Simulation summary

KInSnTe4 [#23], element: In by PET-OMAD, harmonic (on a structure that the potential relaxed and DFT didn't) => MLIP-predicted lowest ω_opt(Γ) (< 0 if imaginary) 12 cm⁻¹, ω_max(Γ) (MLIP, no LO-TO splitting) 200 cm⁻¹, lowest phonon frequency at cell-doubling wavevectors from a machine-learning potential (negative if imaginary) 13 cm⁻¹, most negative phonon frequency (MLIP, 0 if no imaginary modes) 0 cm⁻¹, MLIP maximum phonon frequency 205 cm⁻¹, average phonon frequency from a machine-learning interatomic potential 94 cm⁻¹
gamma-TeO2 [P212121] by HSE06 => formation enthalpy -0.94 eV/atom [experiment: TeO2 (P41212): formation enthalpy = -322.6 kJ/mol, or -1.115 eV/atom (298 K)]